Calculated properties

PBEsol on HSE06 geometries run on diamond (C), silicon-vacancy complex (SiC–VC), charge -1, spin 1/2, about C2h symmetry, nucleus: C with 3 C at 1.51 to 1.54 Å and 1 Si at 1.98 Å, with the most spin, mean of 4 alike finished: ¹³C Fermi contact term a = 52.5 MHz, dipolar ¹³C hyperfine coupling constant T (A∥ = a_iso + 2T) = 16.0 MHz, spin density integrated over the atom's Voronoi cell = 0.141 electrons
r2SCAN meta-GGA run on InSb (F-43m) with Cd replacing 1.56% of the In atoms (2.3×10²⁰ cm⁻³), neutral dopant repeated periodically, cell clamped at the dopant-free r2SCAN+rVV10 lattice, SO coupling ignored (remark: not checked against measurements) finished: change in VBM energy due to doping, with the host atom cores as reference = 0.036 eV, Bloch spectral weight of the VB edge = 98 %, percentage contribution of cadmium to the valence band maximum (VBM) = 0.8 %, CBM shift upon doping, with host-core alignment = 0.032 eV, spectral weight retained by the conduction band edge = 99 %, Cd-projected weight of the conduction-band edge = 0.4 %
HSE06 hybrid DFT run on nickel adatom defect on an unsupported 2H-WSe2 monolayer with 4% in-plane biaxial tensile strain (remark: the same atoms are lower as another defect; a hybrid suits the metal reservoir poorly; not checked against measurements) finished: formation enthalpy of the neutral defect with respect to fcc Ni = 1.83 eV
r2SCAN meta-GGA run on amorphous InZnO_x (In/Zn = 2/1), O atom (bonded to 2 In and 2 Zn; 3.90 Å from the defect) at an O vacancy holding one H (charge -1; as H on metal; the missing O was bonded to 3 In; nearest metals In at 1.9 Å, In at 2.0 Å, In at 2.7 Å, Zn at 3.0 Å and Zn at 3.1 Å) (remark: not checked against measurements; a learned potential made the glass; it may ionize in a larger cell; metals trap two of the electrons, and in HSE06 such forms are almost never as stable as charge +1; without the cell's charged background, about 0.2 eV higher per unit of positive charge; with the core hole its sign may differ) finished: initial-state O 1s core-level binding energy shift relative to the O average in the defect-free film = 0.27 eV, initial-state ΔBE(O 1s) vs. the same atom without the defect = 0.04 eV
r2SCAN meta-GGA run on amorphous Ga-Zn oxide (Ga:Zn = 5:1), O atom (bonded to 2 Ga and 2 Zn; 2.85 Å from the defect) at an O vacancy with one H 2.9 Å away (charge -1; as H on metal; the missing O was bonded to 3 Ga; the metals nearest to the vacant site are Ga at 1.5 Å, Ga at 1.6 Å, Ga at 2.1 Å, Ga at 3.1 Å and Ga at 3.5 Å) (remark: not checked against measurements; a learned potential made the glass; metals trap two of the electrons; without the cell's charged background, about 0.2 eV higher per unit of positive charge; with the core hole its sign may differ) finished: initial-state O 1s core-level binding energy shift relative to the O average in the defect-free film = -0.13 eV, initial-state ΔBE(O 1s) vs. the same atom without the defect = -0.07 eV
r²SCAN on HSE06 geometries run on diamond-cubic Ge, indium at a substitutional site neighboring nitrogen at a substitutional site (InGe–NGe), at the measured lattice, charge -1, spin 1/2, about C3v symmetry, nucleus: Ge with 1 N at 2.06 Å and 3 Ge at 2.49 to 2.51 Å, with the most spin, mean of 3 alike (remark: the cell is far too small for this state; sensitive to the k-mesh; the isotropic part lacks core polarization) finished: ⁷³Ge isotropic HF parameter a = -65.6 MHz, ⁷³Ge axial hyperfine parameter b (defined by A∥ = a + 2b) = -2.15 MHz
PBEsol ΔSCF on r²SCAN+rVV10 geometries run on ZnO(0001) (wurtzite, hydroxylated, 5.6 bridging OH/nm²), surface Zn atom (bonded to 3 O, and to F of the adsorbate; 1.4 Å below the adsorbate-free surface's top heavy atom) beside reacted ClF3 (split into ClF2 (on O and Zn) and F (on Zn)), adsorbed at a surface density of 0.92 × 10¹⁴ per cm² (remark: its lab check passed, but had no case like this; the slab has an unscreened polarization field; the slab's own field lowers the top's lines by roughly 0.2 eV against the substrate's; its calibration, in a metal, may not carry over; other products may be lower) finished: BE(Zn 2p3/2) relative to E_vac of the surface prior to adsorption (single-line experimental calibration) = 1024.39 eV
harmonic transition-state theory on r²SCAN+rVV10//rev-vdW-DF2 run on SiBrCH3* dissociating to CH3* + SiBr* on Si/Ti-terminated C54 TiSi2(131) in the a < b < c axis convention (remark: the same calculation in rev-vdW-DF2 missed its lab check on barriers; the saddle has no imaginary mode on a rigid slab; the barrier may be too low, as DFT didn't follow the whole path) finished: base-10 logarithm of the forward reaction rate constant in s⁻¹ at 200 °C = -0.4, base-10 logarithm of the forward reaction rate constant in s⁻¹ at 300 °C = 1.9, base-10 logarithm of the forward reaction rate constant in s⁻¹ at 400 °C = 3.5, log10 k_b (s⁻¹ per site, unit coverages) at 300 °C = 7.4
r²SCAN+rVV10 run on amorphous SiO2 with 4.1 F per nm², etch step (*O)3SiF + CHF3(g) → (*O)2SiF2 + *OCHF2 (CHF3 breaking the Si-O back bond), at the Si that starts bonded to F at 1.56, O at 1.61, O at 1.62 and O at 1.64 Å, whose 1.64 Å bond breaks, 1.45 nm² cell (remark: one patch of a glass that a learned potential made; one site of one small amorphous model; the surface is metastable, as it has a lower form; charges from the smooth valence density) finished: Bader effective charge of the reacting O atom at the reaction's saddle point = -1.55 e, Bader effective charge of the reacting Si atom at the reaction's saddle point = 3.28 e, Bader effective charge of the reacting C atom at the reaction's saddle point = 1.71 e, Bader effective charge of the reacting F atom at the reaction's saddle point = -0.82 e
harmonic transition-state theory on RPBE//rev-vdW-DF2 run on reaction SiH3CH3* → CH3* + SiH3* on Ru/Si-terminated CsCl-type RuSi(110) precovered with 7.2 Cl per nm², surface cell area 0.97 nm² (remark: the layer rearranges into a higher form than its reference, and a lower one may exist; the barrier may be too high, as the path starts above the reactants' lowest state; the surface itself rearranges; the reactant is unbound in this method, so this means little) finished: base-10 logarithm of the forward reaction rate constant in s⁻¹ at 200 °C = -5.6, base-10 logarithm of the forward reaction rate constant in s⁻¹ at 300 °C = -2.4, base-10 logarithm of the forward reaction rate constant in s⁻¹ at 400 °C = -0.2
HSE06 ΔSCF on r²SCAN geometries run on ordered Hf0.5Zr0.5O2 (Pc), scandium-for-hafnium substitution neighboring a silicon-for-hafnium substitution (ScHf–SiHf), polar orthorhombic phase, Hf and Zr in alternate (001) planes, charge -1, atom: Sc with 6 O at 2.06 to 2.23 Å, part of the defect (remark: such values missed their lab check, which had only other elements) finished: Sc 2p core-level binding energy shift relative to substitutional Sc on the Hf site in charge state -1 = -0.13 eV
optB88-vdW//rev-vdW-DF2 run on acac adsorbed on Al/Ru-terminated RuAl(110), acac: acetylacetonate (remark: the same calculation in rev-vdW-DF2 missed its lab check) finished: formation energy w.r.t. CH4(g) + H2O(g) + H2(g) = 3.27 eV